## SrPdIn₄ (space group Cmcm, No. 63)
r2SCAN results
elastic tensor component C44: 26.7 GPa
elastic tensor component C55: 41.4 GPa
elastic tensor component C66: 25.1 GPa

## Mg2CoIn (space group Cmcm)
r2SCAN results
elastic tensor component C44: 26.3 GPa
elastic tensor component C55: 40.5 GPa
elastic tensor component C66: 45.6 GPa